Computed values

Zr3Eu5S12 (P-62m), 151Eu Mössbauer spectrum
functional: DFT (r2SCAN)
mean isomer shift against EuF3: -7.6 mm/s

BaCuP (P63/mmc), electrons
functional: r2SCAN with spin–orbit coupling
remark: The undoped crystal's own electrons and holes change the coefficient by 10 μV/K or more up to 10²⁰ per cm³ at 300 K, up to 10²¹ at 600 K and up to 10²¹ at 900 K, and the second set's often at heavier doping and lower temperature too. Those values, of which some even have their sign reversed, hang on the overlap, and on giving electrons and holes the same relaxation time. r2SCAN can close a real gap. HSE06 gives these bands no gap
Seebeck coefficient at 900 K (doping 1e+18 per cm³): 2 μV/K

TaLaBa2O6 (P21/c), W dopant on a Ta site, at the chemical potential limit most favorable to the defect
functional: r2SCAN with HSE06 band edges
remark: further charges may be stable
formation energy with Fermi level in mid gap: -0.83 eV

VFe2Ni5 (Fmm2)
functional: r2SCAN with spin–orbit coupling
orbital moments (spins along a, Fe): 0.049 μB
orbital moments (spins along b, Fe): 0.055 μB

Pt3Ni (Pmm2)
functional: DFT (r2SCAN)
states at the Fermi level per eV per atom of its element (Ni 3d): 1.04
states at the Fermi level per eV per atom of its element (Pt 5d): 1.03

SnAuLa4 (P21/m)
functional: DFT (r2SCAN)
field gradient Vzz (Au): 36.1 ×10²¹ V/m²
field gradient's asymmetry (Au): 0.28
quadrupole coupling size (Au): 477 MHz
highest NQR line (Au): 242 MHz
field gradient's asymmetry (Sn): 0.38

W2Bi2O9 (Pbcn), Bi self-interstitial
functional: r2SCAN with HSE06 band edges
transition level below conduction band (+3/+1): 1.04 eV

Sc2FeIr5B2 (P4/mbm)
functional: DFT (r2SCAN)
field gradient Vzz (B): 0.27 ×10²¹ V/m²
field gradient's asymmetry (B): 0.23

Bi4SiSe7 (P-3m1), electrons
functional: r2SCAN with spin–orbit coupling
remark: The undoped crystal's own electrons and holes change the coefficient by 10 μV/K or more up to 10¹⁸ per cm³ at 300 K, up to 10¹⁹ at 600 K and up to 10²⁰ at 900 K, and the second set's often at heavier doping and lower temperature too. Those values hang on the gap, and on giving electrons and holes the same relaxation time. r2SCAN usually makes a gap too narrow. HSE06 gives these bands a gap of 0.22 eV
highest power factor over relaxation time (with a coefficient of at least 100 microvolt per K, 600 K): 5.4 ×10¹⁰ W/(m K² s)
highest power factor over relaxation time (with a coefficient of at least 100 microvolt per K, 900 K): 11 ×10¹⁰ W/(m K² s)

RhPtTe6 (R-3)
functional: r2SCAN+rVV10
field gradient Vzz (Pt): -2.55 ×10²¹ V/m²
field gradient's asymmetry (Pt): 0.00

AuPd4V (Pmmm)
functional: r2SCAN with spin–orbit coupling
orbital moments (spins along c, V): 0.011 μB
orbital moments (spins along a, V): 0.018 μB

WTlCsBr6 (P-31c)
functional: r2SCAN+U+rVV10
Curie temperature: 7.6 K
mean field temperature: 9.6 K
Curie Weiss temperature: 9.6 K
magnon bandwidth: 3.4 meV
spin wave stiffness: 25 meV Å²
exchange stiffness: 0.06 pJ/m

GaPt2Ca8 (C2/m)
functional: DFT (r2SCAN)
field gradient Vzz (Pt): -6.39 ×10²¹ V/m²
field gradient's asymmetry (Pt): 0.31

In2Ba4O (P-1)
functional: DFT (r2SCAN)
energy above hull: 29 meV/atom
cohesive energy: 3.39 eV/atom
states at Fermi level: 0.27 per eV per atom
unenhanced Sommerfeld coefficient: 4.48 mJ/(mol K²)
density: 4.76 g/cm³

AuIrCa2 (P4/mmm)
functional: DFT (r2SCAN)
quadrupole coupling size (Ir): 268 MHz
highest NQR line (Ir): 134 MHz
field gradient Vzz (Au): -1.70 ×10²¹ V/m²
field gradient's asymmetry (Au): 0.00
quadrupole coupling size (Au): 22.5 MHz
highest NQR line (Au): 11.2 MHz

TiSrSiO5 (C2/c), Ti vacancy
functional: r2SCAN with HSE06 band edges
remark: further charges may be stable
unpaired electrons (charge 0): 2

Al2LiBr8 (C2/m)
functional: r2SCAN+rVV10
energy above hull: 70 meV/atom
states at Fermi level: 0.33 per eV per atom
unenhanced Sommerfeld coefficient: 8.5 mJ/(mol K²)

Ca3Pd8Pt (R-3m)
functional: DFT (r2SCAN)
field gradient Vzz (Pt): -20.2 ×10²¹ V/m²
field gradient's asymmetry (Pt): 0.00

pyrochlore Sc2Si2O7, neutral Si vacancy, silicon-rich environment
functional: DFT (r2SCAN)
unrelaxed formation energy: 16.82 eV

TlMnVF6 (C2)
functional: r2SCAN with spin–orbit coupling
magnetic anisotropy constant: 0.061 MJ/m³
magnetic anisotropy energy: 0.029 meV per magnetic atom

Pd3CuO6 (R3)
functional: hybrid DFT (HSE06)
sizes of the largest moments within atomic spheres (Pd): 1.13 μB
sizes of the largest moments within atomic spheres (Cu): 0.77 μB

CaTlPS4 (P21/m)
functional: hybrid DFT (HSE06)
theoretical band gap: 3.01 eV

GaLa2N3 (C2/c), antisite Ga on the La sublattice, crystallographic site 8f, atomic coordinates (0.24, 0.21, 0.85)
functional: r2SCAN with HSE06 band edges
emission width at 300 K (hole capture at charge -1): 0.50 eV

Sn2PtRhSr (P4/nmm)
functional: DFT (r2SCAN)
field gradient Vzz (Pt): -6.66 ×10²¹ V/m²
field gradient's asymmetry (Pt): 0.00